We ran r²SCAN on Rb2LiLuF6 in Fm-3m, No. 225 and found that its me* (DOS) is 0.50 mₑ, its effective DOS Nc (T = 300 K) is 9e+18 cm⁻³, its energy of the next conduction band above the lowest one is 1.39 eV, its valence-band hole effective mass is 20 mₑ, its m*_DOS,h is 46 mₑ and its effective density of states at the valence band edge at 300 K is 7.8e+21 cm⁻³.
We ran r²SCAN+rVV10 on C12H16Br4CuN2 in P-1 and found that its me* (DOS) is 14 mₑ, its effective DOS Nc (T = 300 K) is 1.4e+21 cm⁻³, its ΔE to next CB (same spin) is 1.78 eV, its valence-band hole effective mass is 43 mₑ, its m*_DOS,h is 11 mₑ and its effective density of states at the valence band edge at 300 K is 9.4e+20 cm⁻³.
We ran r²SCAN+rVV10 on Cs2PdI2Br4 in I4/mmm and found that its me* (DOS) is 0.51 mₑ, its effective DOS Nc (T = 300 K) is 9e+18 cm⁻³, its energy of the next conduction band above the lowest one is 0.75 eV, its valence-band hole effective mass is 1.2 mₑ, its m*_DOS,h is 4.2 mₑ and its effective density of states at the valence band edge at 300 K is 2.2e+20 cm⁻³.
When KCaRhCl6 in P-31c, No. 163 is calculated with r²SCAN+rVV10, the me* (DOS) is 23 mₑ, the effective DOS Nc (T = 300 K) is 2.7e+21 cm⁻³, the energy of the next conduction band above the lowest one is 0.00 eV, the valence-band hole effective mass is 7.3 mₑ, the m*_DOS,h is 17 mₑ and the effective density of states at the valence band edge at 300 K is 1.7e+21 cm⁻³.
When LiInPaBr6 in P-31c, No. 163 is calculated with r²SCAN+rVV10, the me* (DOS) is 16 mₑ, the effective DOS Nc (T = 300 K) is 1.5e+21 cm⁻³, the ΔE to next CB (same spin) is 0.00 eV, the energy of the opposite-spin conduction band minimum above the CBM is 0.41 eV, the m*_DOS,h is 17 mₑ and the effective density of states at the valence band edge at 300 K is 1.8e+21 cm⁻³.
When C28H24N6 in P-1, No. 2 is calculated with r²SCAN+rVV10, the me* (DOS) is 4.3 mₑ, the effective DOS Nc (T = 300 K) is 2.2e+20 cm⁻³, the energy of the next conduction band above the lowest one is 0.05 eV, the valence-band hole effective mass is 8.7 mₑ, the m*_DOS,h is 8.8 mₑ and the effective density of states at the valence band edge at 300 K is 6.6e+20 cm⁻³.
We ran r²SCAN+rVV10 on TbAgTe2 in P-421m, No. 113 and found that its me* (DOS) is 0.69 mₑ, its effective DOS Nc (T = 300 K) is 1.4e+19 cm⁻³, its energy of the next conduction band above the lowest one is 0.07 eV, its valence-band hole effective mass is 0.45 mₑ, its m*_DOS,h is 0.44 mₑ and its effective density of states at the valence band edge at 300 K is 7.3e+18 cm⁻³.
When AgGaCl5 in C2/c, No. 15 is calculated with r²SCAN+rVV10, the me* (DOS) is 7.9 mₑ, the effective DOS Nc (T = 300 K) is 5.6e+20 cm⁻³, the ΔE to next CB (same spin) is 0.00 eV, the valence-band hole effective mass is 9.2 mₑ, the m*_DOS,h is 13 mₑ and the effective density of states at the valence band edge at 300 K is 1.1e+21 cm⁻³.
We ran r²SCAN on Sr2CuF6 in I4/mmm, No. 139 and found that its me* (DOS) is 7.3 mₑ, its effective DOS Nc (T = 300 K) is 5e+20 cm⁻³, its ΔE to next CB (same spin) is 3.07 eV, its valence-band hole effective mass is 1.6 mₑ, its m*_DOS,h is 3.4 mₑ and its effective density of states at the valence band edge at 300 K is 1.6e+20 cm⁻³.
We ran r²SCAN+rVV10 on C8H24N4O20P4 in P-1, No. 2 and found that its me* (DOS) is 8.7 mₑ, its effective DOS Nc (T = 300 K) is 6.4e+20 cm⁻³, its energy of the next conduction band above the lowest one is 0.03 eV, its m*_DOS,h is 15 mₑ, its effective density of states at the valence band edge at 300 K is 1.4e+21 cm⁻³ and its valence-band separation Ev1 − Ev2 is 0.08 eV.
When GdHoH2I4 in P-6m2, No. 187 is calculated with r²SCAN+rVV10, the me* (DOS) is 25 mₑ, the effective DOS Nc (T = 300 K) is 3.2e+21 cm⁻³, the ΔE to next CB (same spin) is 0.00 eV, the valence-band hole effective mass is 1.2 mₑ, the m*_DOS,h is 2.1 mₑ and the effective density of states at the valence band edge at 300 K is 7.4e+19 cm⁻³.
We ran r²SCAN on CsAlBP2O8(OH) in P21/c and found that its me* (DOS) is 0.64 mₑ, its effective DOS Nc (T = 300 K) is 1.3e+19 cm⁻³, its energy of the next conduction band above the lowest one is 0.77 eV, its valence-band hole effective mass is 11 mₑ, its m*_DOS,h is 15 mₑ and its effective density of states at the valence band edge at 300 K is 1.5e+21 cm⁻³.